Q: What does DFT-PBEsol give for a (001) film of Mg2YNi (about 12 Å thick (on the ordered crystal's own axes), with Cd for the outermost Mg)?
A: The density of states within about 0.2 eV of the Fermi level is 0.565 states/eV per atom.

Task: estimate the PBEsol+SOC result for the (100) surface of FePt4 [I4/m] (6.1 Å film).
Answer: density of states within about 0.2 eV of the Fermi level 1.169 states/eV per atom, largest spin moment on one atom 3.241 μB and largest orbital moment on one atom, in size 0.069 μB

Q: What does DFT-HSE06 give for the (100) surface of Zr2PdSi2 [Immm] (5.7 Å film)?
A: The density of states within about 0.2 eV of the Fermi level is 0.451 states/eV per atom.

Q: What does DFT-PBEsol give for Au4AgSn (010) [C2/m, monoclinic] (slab thickness = 13.2 Å) (remark: doubtful)?
A: The density of states within about 0.2 eV of the Fermi level is 0.246 states/eV per atom.

Q: What does DFT-PBEsol give for Ru2GeSn (110) [P4/mmm, tetragonal] (slab thickness = 8.7 Å)?
A: The density of states within about 0.2 eV of the Fermi level is 0.637 states/eV per atom.

Q: What does DFT-r2SCAN give for a (110)-cut slab of MgSc3Ir2 (around 9 Å in thickness, indices relative to the ordered structure's axes, outermost Ir exchanged for Ni) (remark: doubtful)?
A: The density of states within about 0.2 eV of the Fermi level is 0.650 states/eV per atom.

Q: What does MS1 give for the (010) surface of TaV5C6 [C2/m] (13.3 Å film)?
A: The density of states within about 0.2 eV of the Fermi level is 0.481 states/eV per atom.

Task: estimate the DFT-r2SCAN result for FeRh5Ga4 (101) [P4/mmm, tetragonal] (slab thickness = 11.7 Å).
Answer: density of states within about 0.2 eV of the Fermi level 0.321 states/eV per atom, spin polarisation near the Fermi level -10.82 % and largest spin moment on one atom 3.462 μB